DFT results

crystal; space group; case; functional; remark; result; expt.
HfSnO4; Cmmm; -; GGA-PBEsol; -; ΔE_f -2.6 eV atom⁻¹; -
cubic CoFe; No. 221; (110) facet, 9.9 Å film; LDA; -; "density of states within about 0.2 eV of the Fermi energy 0.732 states/eV per atom; spin polarization ratio near the Fermi energy -53.27 %; largest atomic spin magnetic moment 2.821 μB"; -
CrNbC2; -; (11-20) film, about 7 Å thick (on the ordered crystal's own axes), with Zr for the outermost Cr; r²SCAN; doubtful; density of states within about 0.2 eV of the Fermi energy 0.487 states/eV per atom; -
C49 ZrSi2; -; (110) facet, 7.1 Å film; r²SCAN; -; density of states within about 0.2 eV of the Fermi energy 0.353 states/eV per atom; -
YSc2In2N5; Immm; (010) surface, 7.0 Å film; PET-OMAD-S (machine-learned potential); -; surface energy per unit area 1.0 J/m²; -
Zn5S4Se; Cm; -; GGA-PBEsol; -; V/N 20 Å^3/atom; -
orthorhombic Ta2NbC3; No. 71; (010) facet, 4.4 Å film; GGA-PBEsol; -; surface energy per unit area 1.9 J/m²; -
hexagonal Cs3K3ZnSe4; No. 186; -; GGA-PBE; -; electron effective mass m* 0.30 m0; -
monoclinic ordered Ge0.8Si0.2; No. 12; -; PET-OMat-S (machine-learned potential); -; ΔE_f 0.0 eV atom⁻¹; -
MnP-type IrSi; No. 62; (001) facet, 6.3 Å film; GGA-PBE; -; "mean nearest-neighbour (NN) spacing 2.384 Å; film thickness t from the outermost nuclear positions 5.237 Å; smallest interatomic separation 2.375 Å"; -
monoclinic ordered Sn0.5Si0.5O2; No. 5; -; GGA-PBE; -; electron effective mass m* 0.63 m0; -
ThCr2Si2-type SrCo2P2; No. 139; (101) facet, 7.1 Å film; WC; -; E_vac − E_F 3.9 eV; -
rhombohedral ordered Hg0.5Zn0.5Te; No. 160; (11-20) facet, 4.4 Å film; LDA; -; surface energy per unit area 0.3 J/m²; -
monoclinic IrPtPd2Si4; No. 6; neutral iridium vacancy (VIr), 32-atom cell; r²SCAN; -; density of states within about 0.4 eV of the Fermi energy 0.208 states/eV per atom; -
orthorhombic Sn2SiGeO8; No. 71; -; GGA-PBE; -; electron effective mass m* 0.21 m0; -
kyanite (Al2SiO5); No. 2; neutral silicon vacancy (VSi) (site 1 of 2), 32-atom cell; r²SCAN; -; total magnetization of the cell 4 μB; -
monoclinic FeMoPSb; No. 6; tungsten at the molybdenum position (WMo) (site 2 of 2), 25% W; GGA-PBE; -; "density of states within about 0.4 eV of the Fermi energy 0.771 states/eV per atom; spin polarization ratio near the Fermi energy -15.97 %; total magnetization of the cell 2.94 μB; largest atomic spin magnetic moment 1.056 μB"; -
SiO2; R32; Bi substituting for Si, 1 in 9; GGA-PBE; -; "c lattice constant 7.909 Å; mean distance between the dopant and its 4 nearest neighbours 2.147 Å; relative change in mean atomic volume 3.792 %"; -
trigonal ordered GaSe0.5S0.5; No. 164; sheet, 1 layer; optB88-vdW; doubtful; valence band maximum below the vacuum level 6.4 eV; -
orthorhombic SnGe5; No. 44; (010) facet, 6.2 Å film, hydrogen-capped; GGA-PBEsol; -; theoretical lowest direct bandgap 0.979 eV; -
monoclinic Ru3Rh2NiAl6; No. 12; neutral aluminum vacancy (VAl) (next to 2 Ni, 2 Rh and 4 Ru), 24-atom cell; AM05; -; density of states within about 0.4 eV of the Fermi energy 0.457 states/eV per atom; -
Hf2S3Se; -; neutral S vacancy (site 1 of 3) in a sheet, 36-atom cell; LDA; doubtful: the moment doesn't fit the electron count, so bands are partly filled on this k-mesh; "theoretical largest energy gap near the Fermi level 1.186 eV; theoretical HOMO-LUMO energy gap ΔE_HL 0.000 eV"; -
4H-ZnS; -; (11-20) facet, 9.5 Å film; SevenNet-l3i5 (machine-learned potential); -; surface energy per unit area 0.4 J/m²; -
TiN; -; -; GGA-PBE; -; ΔE_f -1.7 eV atom⁻¹; formation enthalpy -338 kJ/mol (fcc)
monoclinic GaSe; No. 12; -; HSE06@PBE; -; theoretical band gap E_g 1.4 eV; GaSe (phase not stated): band gap 2.05 eV (298 K)
tetragonal CrCo; No. 123; (110) facet, 6.9 Å film; GGA-PBE; doubtful; E_vac − E_F 4.7 eV; -
rhombohedral WS2; -; sheet, 3 layers; rSCAN; doubtful; electron affinity 4.0 eV; -
cubic Cs2PdCl6; No. 225; -; GGA-PBEsol; -; V/N 29 Å^3/atom; -
C15 ScNi2; -; titanium at the scandium position (TiSc), 1 in 8; r²SCAN; -; substitution energy E_sub 0.6 eV; -
rhombohedral Ti4C3N; No. 166; sulfur at the nitrogen position (SN), 1 in 4; MACE-MPA-0 (machine-learned potential); -; substitution energy E_sub 1.8 eV; -
tetragonal Si2GeC; No. 115; -; r²SCAN; doubtful: the cell and its end members may not have kept one structure; mixing energy relative to SiGe and SiC in the F-43m structure 455.1 meV/atom; -
PtCu; P3m1; Co substituting for Cu (site 2 of 3), 16.7% Co; GGA-PBE; -; "density of states within about 0.4 eV of the Fermi energy 0.713 states/eV per atom; spin polarization ratio near the Fermi energy -22.27 %; total magnetization of the cell 2.145 μB; largest atomic spin magnetic moment 1.817 μB"; -